{"compound": "Rh3Bi2S2", "space_group": "R-3m", "method": "r²SCAN-L", "density of states within about 0.4 eV of the Fermi level [states/eV per atom]": 0.529}
{"compound": "Ag1 Lu1 Sn1", "space_group": "No. 189", "system": "substitutional Au on the Ag site (AuAg), 11.1% Au", "method": "WC", "density of states within about 0.4 eV of the Fermi level [states/eV per atom]": 0.199}
{"compound": "Ge3 Ir4 La2 Ti1", "space_group": "No. 115", "method": "GGA-PBEsol", "remark": "doubtful: the average over energy may be far from the value at the Fermi level itself, and can even change the other way", "density of states within about 0.4 eV of the Fermi level [states/eV per atom]": 0.660}
{"compound": "Au4In", "space_group": "C2/m", "system": "neutral In-on-Au antisite, 30-atom cell", "method": "SCAN+rVV10", "density of states within about 0.4 eV of the Fermi level [states/eV per atom]": 0.255}
{"compound": "tetragonal Pt3Al", "space_group": "No. 127", "system": "substitutional Sn on the Al site (SnAl), 1 in 8", "method": "r²SCAN", "density of states within about 0.4 eV of the Fermi level [states/eV per atom]": 0.491}
{"compound": "Nb4AlC3 MAX phase", "system": "substitutional Cd on the Al site (CdAl), 16.7% Cd", "method": "HSE", "density of states within about 0.4 eV of the Fermi level [states/eV per atom]": 0.214}
{"compound": "spinel MgV2O4", "system": "substitutional Re on the Mg site (Re_Mg), 1 in 4", "method": "r²SCAN", "remark": "not the ground state", "density of states within about 0.4 eV of the Fermi level [states/eV per atom]": 0.419, "spin polarisation near the Fermi level [%]": 95.69, "net spin moment of the cell [μB]": 17, "largest spin moment on one atom [μB]": 2.062}
{"compound": "C6 Ge1 Si5 Sn2", "space_group": "No. 160", "system": "substitutional B on the C site (BC) (site 6 of 6), 16.7% B", "method": "optB86b-vdW", "density of states within about 0.4 eV of the Fermi level [states/eV per atom]": 0.130}
{"compound": "O4 Ru1 Ti1", "space_group": "No. 14", "method": "r²SCAN", "density of states within about 0.4 eV of the Fermi level [states/eV per atom]": 0.521}
{"compound": "C1 Ge2 Si1", "space_group": "No. 6", "system": "substitutional P on the Si site (PSi) (next to 3 C), 1 in 6", "method": "r²SCAN+rVV10", "remark": "doubtful: the average over energy may be far from the value at the Fermi level itself, and can even change the other way", "density of states within about 0.4 eV of the Fermi level [states/eV per atom]": 0.090}
{"compound": "La2Pd3AlSi4", "space_group": "P-4m2", "system": "neutral H interstitial, 40-atom cell", "method": "r²SCAN-L", "density of states within about 0.4 eV of the Fermi level [states/eV per atom]": 0.333}
{"compound": "Ga2 Mg4 N1", "space_group": "No. 141", "method": "GGA-PBEsol", "density of states within about 0.4 eV of the Fermi level [states/eV per atom]": 0.161, "shear modulus (Hill average) [GPa]": 56.56, "Young's modulus (Hill average) [GPa]": 133.6, "elastic constant C11 [GPa]": 143.2, "elastic constant C12 [GPa]": 36.71, "elastic constant C13 [GPa]": 38.16}
{"compound": "Mn1 Se4 Yb2", "space_group": "No. 141", "system": "substitutional Cr on the Mn site (CrMn), 1 in 4", "method": "AM05", "remark": "4f moments left out", "density of states within about 0.4 eV of the Fermi level [states/eV per atom]": 0.176, "spin polarisation near the Fermi level [%]": 63.75, "net spin moment of the cell [μB]": 19.01, "largest spin moment on one atom [μB]": 4.160}
{"compound": "Ag1 Mn1 Zn1", "space_group": "No. 129", "method": "HISS", "density of states within about 0.4 eV of the Fermi level [states/eV per atom]": 0.335}
{"compound": "IrSn4", "space_group": "C2/m", "system": "neutral Ir vacancy, 30-atom cell", "method": "vdW-DF2", "density of states within about 0.4 eV of the Fermi level [states/eV per atom]": 0.434}
{"compound": "B1 Mg1 Pd1 Rh2", "space_group": "No. 123", "system": "neutral Pd-on-Rh antisite (PdRh), 30-atom cell", "method": "r²SCAN", "density of states within about 0.4 eV of the Fermi level [states/eV per atom]": 0.677}
{"compound": "TiCu6Al6", "space_group": "C2/m", "system": "neutral C interstitial, 26-atom cell", "method": "vdW-DF-cx", "density of states within about 0.4 eV of the Fermi level [states/eV per atom]": 0.309}
{"compound": "Ag1 Rh4 Sn3 Sr2", "space_group": "No. 115", "method": "r²SCAN+rVV10", "density of states within about 0.4 eV of the Fermi level [states/eV per atom]": 0.422}
{"compound": "As2 S1 Ti5", "space_group": "No. 55", "method": "HSE", "density of states within about 0.4 eV of the Fermi level [states/eV per atom]": 0.429}
{"compound": "Au14 Cu1 Mg1", "space_group": "No. 123", "method": "HSE", "density of states within about 0.4 eV of the Fermi level [states/eV per atom]": 0.245}
{"compound": "Ag2 Au5 Cu1", "space_group": "No. 12", "method": "HISS", "density of states within about 0.4 eV of the Fermi level [states/eV per atom]": 0.232}
{"compound": "As1 Cu5 Pt6", "space_group": "No. 71", "method": "DFT-LDA", "density of states within about 0.4 eV of the Fermi level [states/eV per atom]": 0.470}
{"compound": "Mg5Rh6Cu", "space_group": "C2/m", "system": "Au substituting for Rh (next to 2 Cu, 6 Mg and 6 Rh), 1 in 12", "method": "r²SCAN", "density of states within about 0.4 eV of the Fermi level [states/eV per atom]": 0.690}
{"compound": "Fe4 Mo1 Ti6 W1", "space_group": "No. 139", "method": "GGA-PBEsol", "density of states within about 0.4 eV of the Fermi level [states/eV per atom]": 0.707, "energy of mixing from Ti3MoFe2 and Ti3WFe2 in the P4/mmm structure [meV/atom]": 1.670}